| Formula | Symmetry | System | Method | Remark | Result |
|---|---|---|---|---|---|
| α-quartz SiO2 | P3221 | S on O's site next to S on O's site, charge 0, atom: S with 2 Si at 2.08 to 2.09 Å, part of the defect | r2SCAN ΔSCF | such values missed their lab check, which had only other elements | S 2p BE shift referenced to the sulfur-on-oxygen defect with charge 0 0.01 eV; initial-state S 2p binding-energy shift with respect to the S_O defect with charge 0 0.05 eV; final-state screening term in ΔE$_{B}$(S 2p) relative to S_O(q = 0) -0.04 eV |
| chlorine transfer from adsorbed SiCl$_{4}$ to the Si-terminated (10-11) surface of hexagonal MoSi$_{2}$ to form adsorbed SiCl$_{3}$ | - | - | RPBE//rev-vdW-DF2 | not checked against measurements | reaction energy relative to isolated adsorbed species, without coadsorbate interactions -0.29 eV |
| polycrystalline bcc W interconnect line with a 1 nm nonconducting liner | - | trench twice as deep as wide, 295 K, diffuse walls, no grain boundaries | LAK + a Boltzmann-Landauer line model | not checked against measurements; some of the line model's inputs missed their lab checks | resistance per unit length for a 12 nm wide trench 586 Ω/μm |
| missing O atom near the interface of amorphous Al$_{2}$O$_{3}$ with amorphous InGaZnO$_{4}$ | - | 2.5 Å into the amorphous InGaZnO4 from interface 2, total charge +2, reaction: H in the O vacancy + H on a nearby anion → the vacancy + H2 | r2SCAN + harmonic transition-state theory | one path at one site in one model; an end point may not be fully relaxed; only H's modes are counted; no tunnelling; not checked against measurements | H/D KIE for the reverse step at 125 °C 1.9; H/D KIE for the reverse step at 400 °C 1.9 |
| anatase TiO2 | - | (001) film at 0% biaxial strain, space group I41/amd, the ideal anatase cell's axes a ≤ b | DFT-PBEsol | not checked against measurements | a-axis lattice constant 3.770 Å; cell parameter along the b axis 3.770 Å; unit-cell edge length c 9.553 Å; formula unit volume V$_{fu}$ 33.94 Å^3 |
| clean Pt(111) | - | reaction Mo(cht)(CO)3 → C10H7MoO3* + H* (by C-H scission; Mo(cht)(CO)3 = tricarbonyl(cycloheptatriene)molybdenum), 1.07 nm² periodic slab model | r2SCAN+rVV10 | crowded by its periodic images; its electronic state is in doubt | d$_{TS}$(C–H) of the bond cleaved in the reaction 1.61 Å; lower bound on the imaginary frequency along the reaction coordinate at the transition state 802 cm⁻¹; zero-point vibrational energy (ZPVE) correction to the transition-state energy vs separated reactants -0.22 eV |
| (2×2)-O/Ru(0001) (0.25 ML, hcp hollow) | - | B atom (bonded to 3 C, and to O of the surface) of intact adsorbed BMe3, adsorbate coverage of 0.99 per nm² | RPBE ΔSCF on r2SCAN+rVV10 geometries | its lab check passed, but had no case like this | binding energy E$_{b}$ of the boron 1s level with respect to the Fermi energy after calibration to one experimental line 188.50 eV |
| ScAl$_{7}$N$_{8}$ | Cm, no. 8 | chlorine interstitial defect, ordered alloy | DFT-HSE06 | - | shortest Cl–N bond length, q = +1 1.69 Å; shortest Cl–N bond length, q = 0 2.06 Å; shortest Cl–Al bond length, q = -1 2.11 Å |
| amorphous InGaZnO4 (cooled at 270 K/ps) | - | H atom (neighbours Ga at 1.62 Å (which has 3 O), In at 1.92 Å (4 O); nearest O at 2.53 and 2.53 Å) at an O vacancy holding one H (charge -1; as H on metal; the missing O was bonded to 1 In, 1 Ga and 2 Zn; nearest metals Zn at 1.7 Å, Zn at 1.8 Å, Ga at 1.8 Å, In at 2.6 Å and Zn at 3.3 Å) | HSE06 on r2SCAN geometries | such values missed their lab check, which had only other elements; a learned potential made the glass; it may ionize in a larger cell; metals trap two of the electrons, and in HSE06 such forms are almost never as stable as charge +1 | C_Q (e²qQ/h) of ²H 0.094 MHz; quadrupolar asymmetry 0.09 |
| amorphous gallium-zinc oxide (1:5 Ga:Zn) | - | O atom (neighbours Zn at 1.95 Å (which has 4 O), Zn at 1.95 Å (4 O), Ga at 2.08 Å (4 O), Zn at 2.11 Å (5 O); 3.87 Å from the defect) at an O vacancy holding one H (charge -1; as H on metal; the missing O was bonded to 1 Ga and 3 Zn; nearest metals Zn at 1.4 Å, Zn at 1.9 Å, Zn at 2.0 Å, Ga at 2.3 Å and Zn at 3.3 Å) | DFT-r2SCAN | such values missed their lab check; a learned potential made the glass; it may ionize in a larger cell; metals trap two of the electrons, and in HSE06 such forms are almost never as stable as charge +1 | C_Q (e²qQ/h) of ¹⁷O 3.68 MHz; quadrupolar asymmetry 0.37 |
| NH$_{2}$/NH-terminated amorphous Si$_{3}$N$_{4}$ (4.3 NH$_{2}$/nm², 4.3 NH/nm²) | - | SiH3(NSi2H6) adsorbed, 1.16 nm² periodic slab model | transition-state theory on HSE06-D3(BJ)//r2SCAN+rVV10 | not checked against measurements; one patch of a glass that a learned potential made; the slab has a lower form | Arrhenius E$_{a}$ for molecular desorption at 250 °C 0.80 eV; base-10 logarithm of the rate constant for desorption of the intact molecule in s⁻¹ at 150 °C 7.9; base-10 logarithm of the rate constant for desorption of the intact molecule in s⁻¹ at 250 °C 9.8; base-10 logarithm of the rate constant for desorption of the intact molecule in s⁻¹ at 350 °C 11.0; base-10 logarithm of the rate constant for desorption of the intact molecule in s⁻¹ at 450 °C 11.9 |
| Ca adatom on Al$_{2}$Ca(111) (C15 structure, Ca termination) | - | surface atoms displaced to the lowest-energy structure found in the as-cut cell | DFT-r2SCAN | not checked against measurements; uses lower magnetic states in which it wasn't relaxed; this form of the face wouldn't be stable in equilibrium | effective formation energy E$_{f}$,eff at T = 300 °C, referenced to the stoichiometric bulk 1.32 eV |
| removal of one neutral NH$_{2}$ fragment from the free HfCl(NH$_{2}$)$_{2}$⁻ ion to leave HfCl(NH$_{2}$)⁻ | - | - | ωB97M-V//ωB97X-D3(BJ) | not checked against measurements | 0 K dissociation energy 4.27 eV |
| free-standing (001) slab of polar orthorhombic (Pca21) ZrO$_{2}$ with 3 cation layers | - | spontaneous polarization along c, positive termination takes up 1 OH⁻ and negative termination 1 H⁺, both per 27 Å² | r2SCAN+rVV10 | not checked against measurements | average bond length d$_{avg}$ of O coordinated to 2 metal atoms at the surface with positive polarization charge 2.01 Å; average Bader charge of O_2c on the P+ surface -1.29 e; average bond length d$_{avg}$ of O coordinated to 4 metal atoms at the surface with positive polarization charge 2.25 Å; average Bader charge of O_4c on the P+ surface -1.36 e; d$_{avg}$(OH–cation) for 2-fold coordination at the positive polar surface 2.24 Å; mean Bader charge on OH bonded to 2 cations at the positive polar face -0.71 e |
| wurtzite CoO(0001) with 5.7 bridging OH per nm² (a model of native cobalt oxide) | - | H2 adsorbed, 1.40 nm² periodic slab model | r2SCAN+rVV10 | - | shortest distance from the molecule's H to the surface's Co 2.86 Å; net Bader charge of the adsorbed molecule -0.01 e |
| gas-phase ion-pair formation e⁻ + AlMe(vinyl) → Al(vinyl)⁺ + CH3⁻ + e⁻ | - | - | B2GP-PLYP-D3(BJ)//ωB97X-D3(BJ) | not checked against measurements | thermodynamic threshold (T = 0 K) 9.62 eV |
| clean Cu(111) | - | reaction HfI4 → HfI3* + I* at a full inhibitor layer of acetic acid (bound by AcOH → C2H3O2* + ½ H2; 6.7 per nm²), less one molecule per cell,, 1.48 nm² periodic slab model | optB88-vdW//r2SCAN+rVV10 | not checked against measurements; from a constrained structure, not a true saddle; the inhibitors move aside, over an unknown barrier; the top may be a constrained point on the way into the layer | TS energy relative to separated reactants 0.00 eV; increase in TS energy caused by the inhibitor, relative to the uninhibited surface, each at its best site 1.96 eV |
| bixbyite In2O3 | Ia-3 | Zn on In's site next to a vacancy of O, charge +1, on the In site with 6 O at 2.13 to 2.23 Å, atom: Zn with 5 O at 2.01 to 2.17 Å, part of the defect | PBEsol ΔSCF on r2SCAN geometries | such values missed their lab check, which had only other elements | Zn 2p BE shift referenced to the zinc-on-indium defect with charge -1 0.96 eV |
| clean Mo(110) | - | reaction C4H7O* + H2 → butanal + H* at a full inhibitor layer of butanal (bound by butanal → C4H7O* + ½ H2; 5.9 per nm²), 1.54 nm² periodic slab model | r2SCAN+rVV10 | this method missed its lab check on layers' densities and losses; the reference surface relaxed to a lower form | ΔE$_{rxn}$ (separated reactants → adsorbed products) -0.89 eV; net reaction energy with reactants and products at infinite separation 0.95 eV; reaction energy for desorption of the gaseous product 1.84 eV |
| bare NiAl (110) substrate | - | C atom (bonded to 3 H and N; one of 6 alike) of intact adsorbed HfCp(NMe2)3, adsorbate coverage of 1.08 per nm² | r2SCAN ΔSCF on r2SCAN+rVV10 geometries | its lab check passed, but had no case like this; the hole is probably overscreened in this small cell | binding energy E$_{b}$ of the carbon 1s level with respect to the Fermi energy after calibration to one experimental line 285.79 eV |
| 4H-SiC | P63mc | Au on C's site, 4H polytype, hexagonal (h) C site, charge +3, no free-carrier scattering, 1e20 defects/cm³ | PBEsol (partly with r2SCAN force constants) + T-matrix and Boltzmann transport | the same calculation in r2SCAN missed its lab check on dopants that give free carriers; the defect's scattering is probably a little low; from a small supercell, whose images affect the defect strongly | mean phonon-defect scattering rate τ⁻¹ at a frequency of 2 THz 570 ns⁻¹; mean phonon-defect scattering rate τ⁻¹ at a frequency of 3 THz 33 ns⁻¹; mean phonon-defect scattering rate τ⁻¹ at a frequency of 4 THz 21 ns⁻¹; mean phonon-defect scattering rate τ⁻¹ at a frequency of 6 THz 41 ns⁻¹; mean phonon-defect scattering rate τ⁻¹ at a frequency of 8 THz 120 ns⁻¹; mean phonon-defect scattering rate τ⁻¹ at a frequency of 12 THz 130 ns⁻¹ |
| SiH$_{3}$ adsorbed on the Si-terminated NbSi$_{2}$(10-12) surface | - | - | r2SCAN+rVV10//rev-vdW-DF2 | the same calculation in rev-vdW-DF2 missed its lab check | formation energy referenced to gas-phase SiH$_{4}$ and H$_{2}$ -0.98 eV |
| the aqueous reaction SiHF2(GeH3) + H2O → SiF2(OH)(GeH3) + H2 | - | undissociated molecules at 1 mol/L in pure water, no explicit solvent | r2SCAN-D4/SMD//B3LYP-D4 | checked against only a few measurements | Δ$_{r}$G(25 °C) -100.0 kJ/mol |
| otherwise H-covered Si(110) | - | reaction SiH2CH3* + H* → SiH2* + CH4(g) (elimination from an adsorbed fragment; the group's CH3 leaves with the other site's H) at two bonded surface atoms (Si-SiH2CH3 and Si-H), 1.25 nm² cell | r2SCAN+rVV10 | other bonds change too; the path's product lies well above the lowest | reaction-induced change in the cell's outward surface dipole, with any gaseous byproduct removed, relative to the surface before the step -0.07 e Å |
| gaseous MoCp(OH) | - | name: (cyclopentadienyl)(hydroxo)molybdenum | r2SCAN-D4//ωB97X-D3(BJ) | not checked against measurements | vertical IP 6.21 eV; adiabatic ionisation energy 6.05 eV; vertical electron affinity (VEA) 0.21 eV; AEA 0.26 eV; vertical detachment energy (VDE) of the anion 0.25 eV |
| a-Si$_{2}$N$_{2}$O with NH$_{2}$, OH and NH surface densities of 1.7, 3.4 and 3.4 nm⁻² | - | reaction O-H* + BCl3 → O-BCl2* + HCl, 1.18 nm² periodic slab model | ωB97M-V//r2SCAN+rVV10 | r2SCAN+rVV10 missed its lab check on barriers; a lower path may exist; a proton moves first, over the path's highest saddle; includes a surface proton's move; its edge-sharing tetrahedra may be unusually reactive; one patch of a glass that a learned potential made; the slab has a lower form | activation barrier from the adsorbed state 0.28 eV |
| the reaction CH3CH* → CH3* + CH* on Ru/Si-terminated CsCl-type RuSi(110) | - | - | optB88-vdW//rev-vdW-DF2 | not checked against measurements | reaction energy relative to isolated adsorbed species, without coadsorbate interactions 0.29 eV |
| the gas-phase ion-pair formation e⁻ + Si(O)HBr → Si(O)H⁺ (rearranged) + Br⁻ + e⁻ | - | - | CCSD(T)//ωB97X-D3(BJ) | not checked against measurements | thermodynamic threshold (T = 0 K) 6.73 eV |
| fivefold site of GaF$_{3}$(01-12) | - | reaction Ga* + 3 F* + 2 PMe3(g) → Ga vacancy + GaF3(PMe3)2(g) at a top Ga atom (originally bonded to 5 F), in-plane supercell area: 2.01 nm2 | RPBE//r2SCAN+rVV10 | not checked against measurements | overall reaction energy per atom removed 0.55 eV |
| zinc blende AlN with La on 16.7% of the cation sites | - | stress-free, one quasi-random Al40La8N48 cell | DFT (LDA) | not checked against measurements | energy above the wurtzite phase -45.2 meV per formula unit |
| HZO | Pc, no. 7 | missing oxygen atom complexed with nitrogen incorporated on the oxygen sublattice, polar orthorhombic phase, Hf and Zr in alternate (001) planes, charge +1, on the O site with 2 Hf at 2.04 to 2.13 Å and 1 Zr at 2.17 Å and the O site with 2 Hf at 2.13 to 2.25 Å and 2 Zr at 2.13 to 2.26 Å, atom: N with 2 Hf at 2.06 to 2.26 Å, 2 Zr at 2.13 to 2.23 Å and 3 O at 2.59 to 2.67 Å, part of the defect | PBEsol ΔSCF on r2SCAN geometries | such values missed their lab check | N 1s BE shift referenced to the nitrogen-on-oxygen defect with charge -1 0.64 eV |
| gaseous NbO(OMe)3⁺ | - | doublet, cation of: trimethoxooxoniobium | ωB97X-D3(BJ) | - | Hirshfeld charge on Nb 1.14 e; Hirshfeld atomic charge of the terminal O on the Nb centre -0.17 e; minimum Hirshfeld fragment charge q(OMe) of one methoxo ligand 0.00 e; most positive Hirshfeld fragment charge of a methoxo (OCH₃) ligand 0.03 e; Hirshfeld N$_{α}$ − N$_{β}$ for the Nb atom 0.00; Hirshfeld atomic spin population of the lone oxygen atom on the central niobium 0.91 |